At the DFT-r2SCAN level, Pt3Sn4 (C2/m, monoclinic) shows a N(EF) including spin-orbit coupling of 0.31 per eV per atom.
According to DFT-r2SCAN, ThBeSn (P63/mmc, hexagonal) has a N(EF) including spin-orbit coupling of 0.19 per eV per atom.
At the DFT-r2SCAN level, Mg5MnPt6 (Immm, orthorhombic) shows a N(EF) including spin-orbit coupling of 0.23 per eV per atom and a cohesion energy calculated with SO coupling of 4.39 eV per atom.
At the DFT-r2SCAN level, IrAu2Sn6 (Immm, orthorhombic) shows a N(EF) including spin-orbit coupling of 0.42 per eV per atom.
According to r2SCAN+rVV10, K2Sc2Bi2S (I4/mmm) has a N(EF) including spin-orbit coupling of 0.08 per eV per atom.
According to DFT-r2SCAN, Zr5Ru4Au (P4/mmm) has a N(EF) including spin-orbit coupling of 0.40 per eV per atom.
At the DFT-r2SCAN level, YMnAu4 (P4/mmm, tetragonal) shows a N(EF) including spin-orbit coupling of 0.31 per eV per atom.
According to r2SCAN+rVV10, Sr3Au2Bi2 (C2/m) has a N(EF) including spin-orbit coupling of 0.40 per eV per atom.
At the DFT-r2SCAN level, Ti6MoIr5 (Cmmm, orthorhombic) shows a N(EF) including spin-orbit coupling of 0.62 per eV per atom.
According to r2SCAN+rVV10, HfTiSe4 (C2/m) has a N(EF) including spin-orbit coupling of 0.05 per eV per atom.
According to DFT-r2SCAN, Zr3SnN2 (P63/mmc, hexagonal) has a N(EF) including spin-orbit coupling of 0.29 per eV per atom.
At the DFT-r2SCAN level, ordered Hf0.5Zr0.5Ga (I-4m2, tetragonal) shows a N(EF) including spin-orbit coupling of 0.43 per eV per atom.
According to DFT-r2SCAN, Ni2Pd5Pt2 (C2/m, monoclinic) has a N(EF) including spin-orbit coupling of 1.11 per eV per atom.
According to DFT-r2SCAN, Ta2V3Cr (R-3m, rhombohedral) has a N(EF) including spin-orbit coupling of 0.46 per eV per atom and a cohesion energy calculated with SO coupling of 5.54 eV per atom.
At the DFT-r2SCAN level, ordered Mg0.2Zn0.8Au (P4/mmm, tetragonal) shows a N(EF) including spin-orbit coupling of 0.23 per eV per atom.
At the r2SCAN+rVV10 level, Ca2ZnSb2 (Ibam, orthorhombic) shows a N(EF) including spin-orbit coupling of 0.06 per eV per atom.
According to DFT-r2SCAN, Y2Ni3Sn5 (Cmc21, orthorhombic) has a N(EF) including spin-orbit coupling of 0.37 per eV per atom.
According to DFT-r2SCAN, RbInSn (P4/nmm) has a N(EF) including spin-orbit coupling of 0.22 per eV per atom.
According to DFT-r2SCAN, FePdPtAu (P4mm) has a N(EF) including spin-orbit coupling of 0.48 per eV per atom.
At the DFT-r2SCAN level, HgZnF5 (C2/c) shows a N(EF) including spin-orbit coupling of 0.35 per eV per atom.
According to DFT-r2SCAN, Hf4Rh3Zn (I4/mmm, tetragonal) has a N(EF) including spin-orbit coupling of 0.55 per eV per atom and a cohesion energy calculated with SO coupling of 5.87 eV per atom.
According to DFT-r2SCAN, ordered Mg0.5Zn0.5Ir2Ga (P4/mmm, tetragonal) has a N(EF) including spin-orbit coupling of 0.24 per eV per atom.
According to r2SCAN+U, Pb2FeO5 (Cmcm) has a N(EF) including spin-orbit coupling of 0.27 per eV per atom.
According to DFT-r2SCAN, HfZr5Zn6 (Cmmm, orthorhombic) has a N(EF) including spin-orbit coupling of 0.16 per eV per atom and a cohesion energy calculated with SO coupling of 3.87 eV per atom.